{"formula": "low-density non-crystalline InGaZnO4 (mass density 5.53 g/cm³)", "case": "In atom (bonded to 4 O; to 5 O without the defect; 2.98 Å from the defect) at an O vacancy (charge +2; the missing O was bonded to 3 In; nearest metals In at 2.3 Å, In at 2.4 Å, In at 3.0 Å, Ga at 3.5 Å and In at 3.6 Å)", "xc": "r²SCAN", "remark": "not checked against measurements; a learned potential made the glass; includes a lasting rearrangement of the glass; without the cell's charged background, about 0.2 eV higher per unit of positive charge; with the core hole its sign may differ", "In 1s BE shift (initial state only) vs. mean In BE of the defect-free film [eV]": 0.69, "initial-state In 1s core-level binding energy shift relative to the same atom in the defect-free structure [eV]": 0.51}
{"formula": "amorphous In2O3 (a-In2O3)", "case": "In atom (bonded to 4 O; 2.75 Å from the defect) at an O vacancy holding two H (charge +2; as one H on metal and a hydroxyl; the missing O was bonded to 4 In; nearest metals In at 1.9 Å, In at 2.2 Å, In at 2.3 Å, In at 2.5 Å and In at 3.7 Å)", "xc": "r²SCAN", "remark": "not checked against measurements; a learned potential made the glass; without the cell's charged background, about 0.2 eV higher per unit of positive charge; with the core hole its sign may differ", "In 1s BE shift (initial state only) vs. mean In BE of the defect-free film [eV]": -0.05, "initial-state In 1s core-level binding energy shift relative to the same atom in the defect-free structure [eV]": 0.20}
{"formula": "In-Ga-Zn oxide (amorphous, 2:1:1 metal atomic ratio)", "case": "In atom (bonded to 5 O; 3.52 Å from the defect) at an O vacancy holding two H (charge 0; as two H on metals; the missing O was bonded to 4 In; nearest metals In at 1.9 Å, In at 2.4 Å, In at 2.6 Å, In at 3.5 Å and In at 3.6 Å)", "xc": "r²SCAN", "remark": "not checked against measurements; a learned potential made the glass; includes a lasting rearrangement of the glass; with the core hole its sign may differ", "In 1s BE shift (initial state only) vs. mean In BE of the defect-free film [eV]": 0.08, "initial-state In 1s core-level binding energy shift relative to the same atom in the defect-free structure [eV]": 0.07}
{"formula": "amorphous In-Ga-Zn oxide (In:Ga:Zn = 4:1:1)", "case": "In atom (bonded to 5 O; 2.96 Å from the defect) at an O vacancy holding two H (charge 0; as two H on metals; the missing O was bonded to 2 In, 1 Ga and 1 Zn; nearest metals Ga at 2.0 Å, In at 2.4 Å, Zn at 2.4 Å, In at 2.5 Å and In at 3.2 Å)", "xc": "r²SCAN", "remark": "not checked against measurements; a learned potential made the glass; with the core hole its sign may differ", "In 1s BE shift (initial state only) vs. mean In BE of the defect-free film [eV]": 0.14, "initial-state In 1s core-level binding energy shift relative to the same atom in the defect-free structure [eV]": 0.03}
{"formula": "In-Ga-Zn oxide (amorphous, 10:1:1 metal atomic ratio)", "case": "In atom (bonded to 6 O; 2.64 Å from the defect) at interstitial H (charge +1; as a hydroxyl; nearest metals Ga at 2.4 Å, In at 2.6 Å, In at 2.9 Å, In at 3.1 Å and In at 3.3 Å)", "xc": "r²SCAN", "remark": "not checked against measurements; a learned potential made the glass; includes a lasting rearrangement of the glass; without the cell's charged background, about 0.2 eV higher per unit of positive charge; with the core hole its sign may differ", "In 1s BE shift (initial state only) vs. mean In BE of the defect-free film [eV]": 0.09, "initial-state In 1s core-level binding energy shift relative to the same atom in the defect-free structure [eV]": -0.10}
{"formula": "In-Ga-Zn oxide (amorphous, 2:1:3 metal atomic ratio)", "case": "In atom (bonded to 6 O; 3.07 Å from the defect) at interstitial H (charge -1; as H on metal; nearest metals Zn at 1.6 Å, Zn at 1.9 Å, Zn at 2.8 Å, Zn at 3.0 Å and In at 3.1 Å)", "xc": "r²SCAN", "remark": "not checked against measurements; a learned potential made the glass; the structure isn't a minimum in HSE06; usually not the lowest form at this charge; without the cell's charged background, about 0.2 eV higher per unit of positive charge; with the core hole its sign may differ", "In 1s BE shift (initial state only) vs. mean In BE of the defect-free film [eV]": 0.47, "initial-state In 1s core-level binding energy shift relative to the same atom in the defect-free structure [eV]": 0.05}
{"formula": "In-Ga-Zn oxide (amorphous, 2:2:1 metal atomic ratio)", "case": "In atom (bonded to 5 O and 1 H; to 5 O without the defect; 1.90 Å from the defect) at interstitial H (charge -1; as H on metal; nearest metals In at 1.8 Å, In at 1.9 Å, Ga at 2.7 Å, Ga at 3.2 Å and In at 3.4 Å)", "xc": "r²SCAN", "remark": "not checked against measurements; a learned potential made the glass; usually not the lowest form at this charge; without the cell's charged background, about 0.2 eV higher per unit of positive charge; with the core hole its sign may differ", "In 1s BE shift (initial state only) vs. mean In BE of the defect-free film [eV]": -0.02, "initial-state In 1s core-level binding energy shift relative to the same atom in the defect-free structure [eV]": -0.37}
{"formula": "amorphous In-Ga-Zn oxide (In:Ga:Zn = 3:1:2)", "case": "In atom (bonded to 6 O; 3.27 Å from the defect) at interstitial H (charge -1; as H on metal; nearest metals In at 1.7 Å, In at 3.1 Å, In at 3.3 Å, Ga at 3.6 Å and Zn at 3.7 Å)", "xc": "r²SCAN", "remark": "not checked against measurements; a learned potential made the glass; usually not the lowest form at this charge; without the cell's charged background, about 0.2 eV higher per unit of positive charge; with the core hole its sign may differ", "In 1s BE shift (initial state only) vs. mean In BE of the defect-free film [eV]": 0.07, "initial-state In 1s core-level binding energy shift relative to the same atom in the defect-free structure [eV]": -0.09}
{"formula": "amorphous In-Ga oxide (In:Ga = 3:1)", "case": "In atom (bonded to 6 O; 2.21 Å from the defect) at an O vacancy (charge +2; the missing O was bonded to 2 In and 2 Ga; nearest metals In at 2.2 Å, Ga at 2.4 Å, In at 2.5 Å, Ga at 2.6 Å and Ga at 3.4 Å)", "xc": "r²SCAN", "remark": "not checked against measurements; a learned potential made the glass; includes a lasting rearrangement of the glass; without the cell's charged background, about 0.2 eV higher per unit of positive charge; with the core hole its sign may differ", "In 1s BE shift (initial state only) vs. mean In BE of the defect-free film [eV]": 0.11, "initial-state In 1s core-level binding energy shift relative to the same atom in the defect-free structure [eV]": 0.26}
{"formula": "amorphous In-Ga-Zn oxide (In:Ga:Zn = 5:1:6)", "case": "In atom (bonded to 4 O; 1.78 Å from the defect) at an O vacancy (charge +2; the missing O was bonded to 4 In; nearest metals In at 1.8 Å, In at 2.2 Å, In at 2.2 Å, In at 2.8 Å and In at 3.6 Å)", "xc": "r²SCAN", "remark": "not checked against measurements; a learned potential made the glass; includes a lasting rearrangement of the glass; without the cell's charged background, about 0.2 eV higher per unit of positive charge; with the core hole its sign may differ", "In 1s BE shift (initial state only) vs. mean In BE of the defect-free film [eV]": 0.46, "initial-state In 1s core-level binding energy shift relative to the same atom in the defect-free structure [eV]": 0.44}
{"formula": "indium gallium oxide (amorphous, 1 In per 1 Ga)", "case": "In atom (bonded to 5 O; 2.87 Å from the defect) at interstitial H (charge +1; as a hydroxyl; nearest metals Ga at 2.4 Å, In at 2.6 Å, In at 2.6 Å, In at 2.9 Å and In at 3.2 Å)", "xc": "r²SCAN", "remark": "not checked against measurements; a learned potential made the glass; without the cell's charged background, about 0.2 eV higher per unit of positive charge; with the core hole its sign may differ", "In 1s BE shift (initial state only) vs. mean In BE of the defect-free film [eV]": -0.28, "initial-state In 1s core-level binding energy shift relative to the same atom in the defect-free structure [eV]": 0.09}